Computed values

compound & method & remark & log10(k$_d$/s⁻¹) for desorption at 200 °C & log10(k$_d$/s⁻¹) for desorption at 300 °C & log10(k$_d$/s⁻¹) for desorption at 400 °C \\
\hline
AlI adsorbed on Mo(111) & detailed balance with unit sticking on optB88-vdW//rev-vdW-DF2 & the same calculation in rev-vdW-DF2 missed its lab check on binding energies & -22.5 & -15.8 & -11.1 \\